Relaxed structures from a DFT study of the aqueous cleavage of the Si-N bond of Si(NH2)(OH)2-N(SiH3)2 (a cluster model of silicon nitride) by HF with HCl; 3 further explicit waters, its parts already together

They can include metastable forms and fragments. Learned potentials proposed many of the starting structures.

The reactants' complex (1 Cl, 1 F, 18 H, 2 N, 5 O and 3 Si atoms, singlet), relaxed in B3LYP-D4 in a continuum of water:
30
pbc="F F F"
N 0.988 -0.72 0.576
Si -0.779 -0.429 0.171
O -1.389 0.32 1.468
O -0.773 0.393 -1.215
N -1.517 -1.935 -0.091
Si -1.891 -3.015 1.243
Si -2.011 -2.405 -1.713
F 2.55 -0.324 -1.807
Cl -0.495 3.223 1.895
O 0.014 2.929 -1.173
O 2.18 1.658 1.606
O 2.589 1.969 -1.074
H 1.546 -0.907 -0.276
H 1.436 0.111 1.029
H -1.123 1.257 1.675
H -0.503 1.352 -1.263
H -3.339 -2.992 1.564
H -1.501 -4.399 0.889
H -1.114 -2.561 2.42
H -3.03 -1.481 -2.262
H -0.848 -2.452 -2.629
H -2.603 -3.759 -1.587
H 1.133 -1.51 1.218
H -0.186 3.194 -0.241
H -0.418 3.584 -1.744
H 2.568 0.668 -1.521
H 2.785 1.699 2.361
H 1.412 2.238 1.83
H 2.605 1.911 -0.087
H 1.714 2.385 -1.261

The products' complex (1 Cl, 1 F, 18 H, 2 N, 5 O and 3 Si atoms, singlet), relaxed in B3LYP-D4 in a continuum of water:
30
pbc="F F F"
N -1.618 0.557 2.764
Si 0.137 0.009 2.077
O -0.484 -1.546 2.043
O 0.765 0.656 3.474
N 1.133 0.143 -1.566
Si 2.316 1.418 -2.096
Si 1.687 -1.588 -1.462
F 1.664 -0.489 1.5
Cl -2.916 1.3 -0.401
O -0.062 0.975 0.73
O -1.293 0.26 -2.901
O -2.654 -1.858 0.2
H -1.634 1.549 3.02
H -1.87 0.032 3.607
H 0.146 -2.218 1.745
H -1.921 -1.828 0.849
H 2.95 0.918 -3.332
H 3.287 1.56 -0.996
H 1.53 2.645 -2.323
H 1.712 -2.071 -2.857
H 3.04 -1.576 -0.877
H 0.7 -2.314 -0.645
H -2.38 0.419 2.088
H -1.352 0.918 -3.611
H 0.27 0.185 -2.183
H 0.739 0.448 -0.626
H -0.973 1.212 0.428
H -1.852 0.62 -2.172
H 1.727 0.58 3.555
H -2.793 -0.916 -0.034

An intermediate (1 Cl, 1 F, 18 H, 2 N, 5 O and 3 Si atoms, singlet), relaxed in B3LYP-D4 in a continuum of water:
30
pbc="F F F"
N 0.573 -0.348 -1.628
Si -0.446 1.287 -1.256
O 0.046 1.78 -2.771
O -1.773 0.248 -1.057
N 0.474 1.698 0.168
Si -0.377 2.503 1.467
Si 2.202 1.62 0.351
F -1.497 2.641 -1.077
Cl 2.044 -2.56 0.423
O -0.636 -3.665 -0.659
O -1.86 -1.765 0.547
O -0.057 -1.258 2.287
H 1.464 -0.149 -2.091
H 0.049 -0.941 -2.279
H -0.312 2.637 -3.044
H -2.611 0.72 -0.93
H -1.702 1.886 1.704
H -0.545 3.963 1.26
H 0.456 2.328 2.688
H 2.728 2.961 0.72
H 2.615 0.674 1.415
H 2.823 1.208 -0.93
H 0.803 -0.947 -0.818
H -0.833 -4.551 -0.317
H -0.142 -1.766 3.109
H 0.282 -3.456 -0.345
H -1.445 -2.565 0.049
H -1.838 -0.975 -0.098
H -1.197 -1.544 1.304
H 0.712 -1.662 1.806

An intermediate (1 Cl, 1 F, 18 H, 2 N, 5 O and 3 Si atoms, singlet), relaxed in B3LYP-D4 in a continuum of water:
30
pbc="F F F"
N 2.101 -1.218 -0.14
Si 0.329 -0.792 0.473
O 0.62 0.808 0.614
O -0.271 -1.521 -0.869
N -1.485 -0.44 1.226
Si -2.307 -1.895 1.913
Si -1.522 0.994 2.331
F 0.601 -1.743 1.781
Cl -2.949 -0.209 -1.6
O 2.812 1.984 -0.385
O -0.494 1.399 -2.851
O 2.083 0.503 -2.552
H 2.225 -2.225 -0.284
H 2.842 -0.919 0.503
H 1.457 1.246 0.299
H -1.173 -1.266 -1.177
H -1.932 -3.078 1.116
H -3.763 -1.654 1.842
H -1.873 -2.019 3.319
H -2.773 0.848 3.119
H -1.593 2.233 1.538
H -0.374 0.931 3.251
H 2.277 -0.759 -1.05
H -2.051 -0.174 0.385
H 2.676 2.937 -0.504
H 2.678 1.586 -1.279
H -0.53 2.274 -2.434
H -1.249 0.907 -2.455
H 1.144 0.779 -2.702
H 2.498 0.482 -3.427
